Calculated properties

We ran r2SCAN on Cr on Si's site at the threading edge (a-type) dislocation in SiC (P63mc) (4H polytype, Burgers vector 1/3⟨11-20⟩, line along [0001], glide plane (1-100), lowest core structure found, one defect per 10.1 Å of line) (remark: this method missed its lab check in Si; may not be converged with the cell's size; a better reconstructed core would probably bind less) and found that its binding energy to the dislocation (positive if they attract, Fermi level at mid-gap, charge -1 at the core and 0 in the bulk) is 2.27 eV, its binding energy to the dislocation (positive if they attract, charge 0) is 2.10 eV and its binding energy to the dislocation (positive if they attract, charge -1) is 3.15 eV.

We ran HSE06 on r2SCAN geometries on Si replacing Ga at a full screw dislocation in GaAs (No. 216) (Burgers vector 1/2⟨110⟩, line along ⟨110⟩, core structure: glide set, reconstructed with a double period, one defect per 16.0 Å of line) (remark: the same calculation in r2SCAN missed its lab check in Si) and found that its binding energy to the dislocation (positive if they attract, Fermi level 0.17 eV above the valence band) is 0.19 eV and its binding energy to the dislocation (positive if they attract, Fermi level 1.16 eV above the valence band) is 0.98 eV.

We ran HSE06 on r2SCAN geometries on Cd substituting for Al at a mixed (a+c) threading dislocation in AlN (No. 186) (Burgers vector 1/3⟨11-23⟩, line along [0001], glide plane (1-100), lowest core structure found, one defect per 10.0 Å of line) (remark: the same calculation in r2SCAN missed its lab check in Si; may not be converged with the cell's size) and found that its binding energy to the dislocation (positive if they attract, charge -1) is 2.21 eV and its binding energy to the dislocation (positive if they attract, charge 0) is 3.08 eV.

When Ge_Si at the 60° perfect dislocation in Si (No. 227) (Burgers vector 1/2⟨110⟩, line along ⟨110⟩, glide plane (111), core structure: glide set, with a 5/7 ring and its core atoms paired along the line, one defect per 15.4 Å of line) is calculated with HSE06 on r2SCAN geometries (remark: the same calculation in r2SCAN missed its lab check), the binding energy to the dislocation (positive if they attract, charge 0) is 0.17 eV.

We ran HSE06 on r2SCAN geometries on C_P at the P core of the 30° Shockley partial dislocation in InP (No. 216) (Burgers vector 1/6⟨112⟩, line along ⟨110⟩, glide plane (111), core structure: glide set, with its core atoms paired along the line, one defect per 16.7 Å of line) (remark: the same calculation in r2SCAN missed its lab check in Si; includes the potential of a charged line, which depends on the cell) and found that its binding energy to the dislocation (positive if they attract, Fermi level 0.55 eV above the valence band) is 0.40 eV and its binding energy to the dislocation (positive if they attract, Fermi level 1.29 eV above the valence band) is 0.40 eV.

When Pd on an interstitial site at the Shockley partial with a 90° angle between Burgers vector and dislocation line in Ge (No. 227) (Burgers vector 1/6⟨112⟩, line along ⟨110⟩, glide plane (111), core structure: glide set, with the double-period reconstruction, one defect per 16.1 Å of line) is calculated with dielectric-dependent r2SCAN hybrid on r2SCAN geometries (remark: the same calculation in r2SCAN missed its lab check in Si; an electronic state is unsure), the binding energy to the dislocation (positive if they attract, charge 0) is 0.86 eV.

We ran r2SCAN on PBEsol geometries on substitutional Sb on the Ta site at the 1/2⟨111⟩ screw dislocation in Ta (No. 229) (Burgers vector 1/2⟨111⟩, line along ⟨111⟩, one defect per 8.5 Å of line) (remark: this method missed its lab check) and found that its binding energy to the dislocation (positive if they attract) is 0.22 eV.

We ran RPBE on PBEsol geometries on Mo-site V at an edge dislocation with b ∥ ⟨100⟩ in Mo (No. 229) (Burgers vector ⟨100⟩, line along ⟨011⟩, glide plane (011), one defect per 8.9 Å of line) (remark: the same calculation in r2SCAN missed its lab check in other metals) and found that its binding energy to the dislocation (positive if they attract) is 0.39 eV.

When Ni on Ga's site at the P core of the Lomer edge dislocation in GaP (F-43m) (Burgers vector 1/2⟨110⟩, line along ⟨110⟩, glide plane (001), core structure: 5/7 ring, one defect per 15.4 Å of line) is calculated with r2SCAN (remark: this method missed its lab check in Si; may be much too strong, as the cell's other dislocations add to the shear; includes the potential of a charged line, which depends on the cell; the crystal between the cell's cores is strongly sheared), the binding energy to the dislocation (positive if they attract, charge -1) is 0.84 eV and the binding energy to the dislocation (positive if they attract, charge -2) is 1.30 eV.

When F substituting for N at an a-type threading edge dislocation (TED) in GaN (No. 186) (Burgers vector 1/3⟨11-20⟩, line along [0001], glide plane (1-100), core structure: 8 ring, one defect per 10.4 Å of line) is calculated with r2SCAN (remark: this method missed its lab check in Si; the clean core has a lower form, which was corrected for; the core shifts or is rebuilt, so it depends on the defects' spacing), the binding energy to the dislocation (positive if they attract, Fermi level 0.5 eV above the valence band) is 1.96 eV and the binding energy to the dislocation (positive if they attract, Fermi level 2.03 eV above the valence band) is 5.14 eV.